r2SCAN meta-GGA run on ordered Sc0.75In0.25N [I4/mmm, tetragonal], at 6 GPa finished: lattice constant a = 4.506 Å, lattice constant c = 9.038 Å, density = 5.534 g/cm³, mean distance to the nearest neighbour = 2.227 Å, shortest distance from Sc to its first shell of neighbours = 2.183 Å, longest distance from Sc to its first shell of neighbours = 2.260 Å
DFT (PBEsol) run on ordered SrMnSn0.75Ge0.25 [I4mm, tetragonal] (remark: not the ground state) finished: lattice constant a = 6.443 Å, lattice constant c = 14.72 Å, density = 5.429 g/cm³, mean distance to the nearest neighbour = 2.842 Å
r2SCAN meta-GGA run on Pb2CdSnTe4 (lead cadmium tin telluride) [R-3m, rhombohedral] finished: lattice constant a = 4.514 Å, lattice constant c = 44.16 Å, density = 7.391 g/cm³, mean distance to the nearest neighbour = 3.159 Å
r2SCAN meta-GGA run on Sc3S4 (scandium sulfide) [I4/mmm, tetragonal] finished: lattice constant a = 5.184 Å, lattice constant c = 10.26 Å, density = 3.168 g/cm³, mean distance to the nearest neighbour = 2.563 Å, shortest distance from S to its first shell of neighbours = 2.559 Å, longest distance from S to its first shell of neighbours = 2.592 Å
HSE06 hybrid DFT run on AcGaF6 (actinium gallium fluoride) [R-3m, rhombohedral], at 12 GPa finished: lattice constant a = 6.935 Å, lattice constant c = 6.773 Å, density = 7.252 g/cm³, mean distance to the nearest neighbour = 1.942 Å, shortest distance from Ga to its first shell of neighbours = 1.854 Å, longest distance from Ga to its first shell of neighbours = 1.854 Å
r2SCAN meta-GGA run on Mg2ZnN2 (magnesium zinc nitride) [I4/mmm, tetragonal] finished: lattice constant a = 3.121 Å, lattice constant c = 12.16 Å, density = 3.983 g/cm³, mean distance to the nearest neighbour = 1.960 Å, shortest distance from N to its first shell of neighbours = 1.833 Å, longest distance from N to its first shell of neighbours = 1.833 Å
r2SCAN meta-GGA run on Pb6S5 (lead sulfide) [C2/m, monoclinic] finished: lattice constant a = 7.181 Å, lattice constant b = 12.46 Å, lattice constant c = 7.243 Å, density = 7.623 g/cm³, mean distance to the nearest neighbour = 2.944 Å, β of the conventional cell = 109.3 °
HSE06 hybrid DFT run on ILaN2Th [P2_1/m, monoclinic], at 2 GPa finished: lattice constant a = 7.376 Å, lattice constant b = 4.254 Å, lattice constant c = 8.273 Å, density = 6.999 g/cm³, mean distance to the nearest neighbour = 2.528 Å
r2SCAN meta-GGA run on ordered Sc0.5Al0.5N [P-3m1, trigonal] finished: lattice constant a = 3.029 Å, lattice constant c = 14.87 Å, density = 4.213 g/cm³, mean distance to the nearest neighbour = 2.132 Å
r2SCAN meta-GGA run on rock-salt strontium sulfide [Fm-3m, cubic], uniaxial strain ε = +1.6% along [111] finished: lattice constant a = 6.062 Å, density = 3.570 g/cm³, mean distance to the nearest neighbour = 3.031 Å, shortest distance from S to its first shell of neighbours = 3.031 Å, longest distance from S to its first shell of neighbours = 3.031 Å, mean transverse strain = -0.428 %; vs experiment: unstrained SrS (NaCl type, Fm-3m): density 3.7 g/cm³; unstrained SrS (rock-salt (B1), Fm-3m): a = 6.024 Å
r2SCAN meta-GGA run on AlAs2Ga2N [I-4m2, tetragonal] finished: lattice constant a = 3.748 Å, lattice constant c = 15.75 Å, density = 4.956 g/cm³, mean distance to the nearest neighbour = 2.249 Å, shortest distance from N to its first shell of neighbours = 2.104 Å, longest distance from N to its first shell of neighbours = 2.104 Å
r²SCAN+rVV10 run on ordered In0.5Ga0.5S0.75Se0.25 [Cm, monoclinic] finished: lattice constant a = 16.27 Å, lattice constant b = 3.756 Å, lattice constant c = 6.528 Å, density = 4.569 g/cm³, mean distance to the nearest neighbour = 2.388 Å, β of the conventional cell = 97.58 °
r2SCAN meta-GGA run on BaIO6Rh [P312, trigonal] finished: lattice constant a = 5.235 Å, lattice constant c = 5.804 Å, density = 5.584 g/cm³, mean distance to the nearest neighbour = 2.011 Å, shortest distance from I to its first shell of neighbours = 1.913 Å, longest distance from I to its first shell of neighbours = 1.913 Å
r2SCAN meta-GGA run on Sr2CuO4 [I4/mmm], at 8 GPa finished: lattice constant a = 3.774 Å, lattice constant c = 12.04 Å, density = 5.865 g/cm³, mean distance to the nearest neighbour = 2.040 Å, shortest distance from O to its first shell of neighbours = 1.887 Å, longest distance from O to its first shell of neighbours = 1.894 Å; vs experiment: Sr2CuO4 (I4/mmm) at ambient pressure: a = 3.795, c = 12.507 Å (oxygen content 4-δ)
r2SCAN meta-GGA run on intermetallic Cr2Mn3Al [P4/mmm, tetragonal], +3% equibiaxial strain in (001) finished: lattice constant a = 2.893 Å, lattice constant c = 8.379 Å, density = 7.003 g/cm³, mean distance to the nearest neighbour = 2.433 Å, shortest distance from Cr to its first shell of neighbours = 2.388 Å, longest distance from Cr to its first shell of neighbours = 2.491 Å
DFT (PBEsol) run on BaCaSb (barium calcium antimonide) [P4/nmm, tetragonal] finished: lattice constant a = 4.929 Å, lattice constant c = 8.796 Å, density = 4.650 g/cm³, mean distance to the nearest neighbour = 3.324 Å